DFT results

PBEsol on HSE06 geometries predicts that a regular Si-Si bond with added F (charge -1; 1.2 Å into the Si from the interface; nearest its centre are F at 0.5 Å, Si at 2.1 Å and O at 2.5 Å) in a stack of nitrided SiO2 on Si(001) (remark: atoms' shifts narrowly missed their lab check; one small model of the interface; atoms move off their sites) has an initial-state Si 2p binding energy shift due to the defect, for a single atom 2.1 Å from the defect centre of 0.07 eV, an initial-state O 1s binding energy shift due to the defect, for a single atom 2.5 Å from the defect centre of -0.66 eV, an initial-state Si 2p binding energy shift due to the defect, for a single atom 2.5 Å from the defect centre of -0.86 eV, an initial-state contribution to the defect-induced Si 2p binding-energy shift ΔE_B of an individual atom 2.7 Å from the defect center (algebraically lower of 2 distinct shifts at that distance) of -0.48 eV, an initial-state contribution to the defect-induced Si 2p binding-energy shift ΔE_B of an individual atom 2.7 Å from the defect center (algebraically higher of 2 distinct shifts at that distance) of -0.40 eV and an initial-state O 1s binding energy shift due to the defect, for a single atom 2.9 Å from the defect centre of -0.34 eV.